DFT results

Within MACE-MPA-0 (machine-learned potential), Ga3Al2As2Sb3 [I-4m2] is found to have a wavenumber of the lowest-lying optical phonon at the Brillouin zone centre (negative if imaginary) of 47.93 cm⁻¹. Within PET-OMat-S (machine-learned potential), Ti4MoSe8 [C2/m] is found to have a wavenumber of the lowest-lying optical phonon at the Brillouin zone centre (negative if imaginary) of 94.74 cm⁻¹. Within rev-vdW-DF2, ZnBrI [P6_3mc] (at 4 GPa) is found to have a mean atomic volume of 25.4 A^3/atom. Ba2RuCdO6 [Fm-3m] (on the lattice of Ba2RuZnO6) was studied in HSE, where its density of states N(E) averaged over approximately EF ± 0.2 eV equals 0.461 states/eV per atom, its spin polarisation of the electronic states near the Fermi level equals 100 % and its largest single-site spin moment (m_max) equals 1.237 Bohr magnetons. Within PBE0-1/3, Ag2SnSe2Te [Cmc2_1] (at 1.5 GPa) is found to have a calculated band-gap energy of 2.14 eV. Within mBJ, SrAuO2 [C2/m] (-0.5% uniaxial strain along [010]) is found to have a reciprocal of the direction-averaged inverse hole effective mass of 0.890 m_0. TlFeH6 [R-3] was studied in r²SCAN (remark: not the ground state), where its mean atomic volume equals 9.6 A^3/atom. Within optB88-vdW, IrSn [R-3m] is found to have a density of states N(E) averaged over approximately EF ± 0.2 eV of 0.596 states/eV per atom, a mean Fermi velocity ⟨vF⟩ of 5.515 10⁵ m/s, a Hill shear modulus of 45.05 GPa, a VRH-averaged elastic modulus E of 123.3 GPa, a Poisson's ratio (Hill) of 0.369 and a polycrystalline longitudinal sound velocity of 3.947 km/s. Within GGA-PBEsol, Ca3AsBrCl2 [P4/mmm] is found to have a calculated Eg^dir of 1.572 eV. Within r2SCAN+D3(BJ), ZrTaSn2S8 [P2/m] (-1.2% biaxial strain in the (100) plane) is found to have a calculated band-gap energy of 0.00 eV. Sc6SnGeN [F-43m] was studied in r²SCAN, where its density of states N(E) averaged over approximately EF ± 0.2 eV equals 0.971 states/eV per atom. Within TASK, ordered CdSe0.25Te0.75 [P3m1] (on the lattice of Cd4STe3) is found to have a calculated band-gap energy of 1.64 eV. Within Stillinger-Weber (force field), Zn6Te5S [I222] (remark: doubtful: it relaxed to a cell whose proportions differ from the given one's by over 8%) is found to have a wavenumber of the lowest-lying optical phonon at the Brillouin zone centre (negative if imaginary) of 32.77 cm⁻¹. Within GGA-PBEsol, MgCdZn2Se2S2 [Cm] is found to have a mean atomic volume of 23.0 A^3/atom. HgCdSTe [R3m] (-1% biaxial strain in the (0001) plane) was studied in GGA-PBEsol, where its mean atomic volume equals 29.3 A^3/atom. gadolinium vanadate [P4/nbm] was studied in optB88-vdW+U+SOC, where its largest single-site spin moment (m_max) equals 6.795 Bohr magnetons and its largest orbital moment magnitude on any atom equals 0.008 Bohr magnetons.